Task: estimate the HSE06 result for wurtzite ZnO (-2.25% biaxial strain in the (10-10) plane).
Answer: theoretical E_gap 2.5 eV
In experiments on unstrained ZnO (P63mc), the band gap is 3.2 eV (bulk).

Task: estimate the r2SCAN result for BaRhO2 in Cmcm.
Answer: theoretical E_gap 0.0 eV

Q: What does HSE06 give for SrPdSn3 in I4mm?
A: The heat of formation is -0.6 eV atom⁻¹.

Q: What does r2SCAN give for SrBiBS4 in C2/m (-2.4% biaxial strain in the (100) plane)?
A: The maximum first-shell bond length around boron is 1.796 Å and the lattice strain Δd/d0 of the (100) planes is 1.974 %.

Q: What does r2SCAN give for MnP-type NiSi (+4.5% biaxial strain in the (001) plane, other dimensions held)?
A: The electron-phonon coupling strength λ is 0.251 and the mean free path le of conduction electrons at 300 K is 12.23 nm.

Task: estimate the PBEsol+DMFT result for MgFeO4 in Pnc2 (on the lattice of MgRuO4).
Answer: highest long-lived on-site d-electron moment in the paramagnetic (PM) phase 2.061 μB and maximum instantaneous local moment of a d shell 2.603 μB

Task: estimate the r2SCAN result for CaMgGa3 in I-4m2 (on the lattice of CaZnGa3).
Answer: minimum optical phonon frequency ω_min at the Γ point (imaginary modes negative) 97.32 cm^-1

Task: estimate the PBEsol result for Ba4SrAu2S4O4 in Immm.
Answer: Γ-point frequency of the computational cell's topmost phonon branch 482.0 cm^-1

Task: estimate the r2SCAN result for Ta in Im-3m.
Answer: cell parameter a 3.305 Å, mass density 16.65 g/cm³, average nearest-neighbor distance 2.862 Å, distance from tantalum to the closest atom in its first coordination shell 2.862 Å and maximum first-shell bond length around tantalum 2.862 Å
When Ta (Im-3m) is measured, a = 3.303 Å (body-centered cubic, 293 K) and the density is 16.69 g/cm³ (298 K).

Q: What does PBEsol give for IrAgIn2 in Pmmm?
A: The heat of formation is 0.0 eV atom⁻¹.

Task: estimate the r2SCAN result for Cu2CdGeSe3Te in Cm (+1% uniaxial strain along [010], other dimensions held).
Answer: minimum optical phonon frequency ω_min at the Γ point (imaginary modes negative) 46.14 cm^-1

Task: estimate the PBEsol result for RbBaBO3 in C2/m (remark: without LO-TO splitting).
Answer: highest Γ-point phonon frequency 1242 cm^-1